Compound; Symmetry; Functional; Long-wavelength refractive index; Optical permittivity ε_opt; Refractive index at 589 nm; Birefringence in the long-wavelength limit; 589 nm birefringence; νd
tetragonal RbSb₄F₁₃; I4/m, no. 87; r²SCAN+rVV10 shifted to the HSE06 gap; 1.66; 2.77; 1.69; 0.015; 0.016; 40
Cs3HoEr2S6; C2/m; r²SCAN+rVV10 shifted to the HSE06 gap; 2.18; 4.74; 2.27; 0.050; 0.063; 16